Simulation summary

ferroelectric orthorhombic ZrO2(110)/monoclinic As2Se3(010) / r2SCAN+rVV10 with HSE06 band edges / valence band offset (ZrO2 relative to As2Se3) -1.80 eV / conduction band offset (ZrO2 relative to As2Se3) 1.73 eV
F-43m CdTe(100) on Imm2 SrSi6N8(100) / r2SCAN+rVV10 with HSE06 band edges / valence band offset (CdTe relative to SrSi6N8) 1.60 eV / conduction band offset (CdTe relative to SrSi6N8) -1.55 eV